Simulation summary

Formula	Space group	Theory	Scattering efficiency of the strongest Raman line above 50 cm⁻¹ [10⁻⁹ per cm and steradian]	Scattering efficiency of all the Raman lines above 50 cm⁻¹, longitudinal ones aside [10⁻⁹ per cm and steradian]	Share of the strongest Raman line in the spectrum's area [%]	Highest vibration at Γ, without the longitudinal shift [cm⁻¹]
B6TeO12	R-3	r²SCAN	91.2	379.7	24	1434